Simulation summary

## Na3Zr6N8 (P-3m1)
DFT-r2SCAN results
average volume per atom: 13.8 A^3/atom

## lithium iron(III) oxide (LiFeO2) (C2/m)
DFT-HSE06 results
theoretical band gap: 2.16 eV